First-principles data

| Crystal | Symmetry | Case | Method | Defect formation energy [eV] |
|---|---|---|---|---|
| Y3Pd2Si3 | P21/m | neutral Pd vacancy, 32-atom cell, from the pure elements | PET-OMat-S (machine-learned potential) | 2.48 |
| tetragonal MgZr$_{2}$Pt$_{2}$ | P4/mbm | neutral antisite Pt on the Zr sublattice, supercell size: 30 atoms, reference: pure elements | GGA-PBEsol | 1.28 |